Calculated properties

2H-MoTe$_{2}$, Cd on the Mo site by r²SCAN+rVV10 (remark: this charge state isn't settled) -> Bader charge of the Cd atom (defect charge +1) 0.47 e, Bader charge of the Cd atom (defect charge 0) 0.52 e, Bader charge of the Cd atom (defect charge -1) 0.54 e, Bader charge of the Cd atom (defect charge -2) 0.58 e, Bader charge of the Cd atom (defect charge -3) 0.58 e
ordered Mg$_{0.25}$Zn$_{0.75}$Se (P$\bar{4}$3m, No. 215), Cd on the Mg site, atomically ordered alloy by r2SCAN meta-GGA -> Bader charge of the Cd atom (defect charge 0) 0.80 e
Ge4SeS3 (P-1), Cd on Ge's site, an ordered alloy, on the 2i site with 3 S neighbours at a mean 2.44 Å by r²SCAN+rVV10 (remark: this charge state isn't settled) -> Bader charge of the Cd atom (defect charge -2) 0.56 e